DFT results

| Compound | Symmetry | Case | Theory | Remark | Result |
|---|---|---|---|---|---|
| hexagonal tungsten monocarbide | #187 | - | DFT-r2SCAN | - | ⟨q_Bader⟩ (W) 1.49 e; ⟨q_Bader⟩ (C) -1.49 e |
| WSi2 | I4/mmm | - | DFT-r2SCAN | - | ⟨q_Bader⟩ (W) 0.09 e; ⟨q_Bader⟩ (Si) -0.05 e |
| random bcc W0.917Ti0.083 alloy | - | - | DFT-r2SCAN | - | average Bader atomic charge of W -0.11 e; average Bader atomic charge of Ti 1.26 e |
| tetragonal (P42/nmc) Hf0.5Zr0.5O2 doped with W on 6.25% of the cation sites and charge-compensating vacancies on 3.12% of the cation sites | - | fully relaxed Zr15Hf14W2O64 supercell, one special quasi-random structure | r2SCAN+rVV10 | the tetragonal cell is distorted, and is tetragonal only on average | mean Bader net atomic charge on tungsten 3.12 e; mean Bader net atomic charge on hafnium 2.74 e; mean Bader net atomic charge on zirconium 2.69 e; mean Bader net atomic charge on oxygen -1.33 e |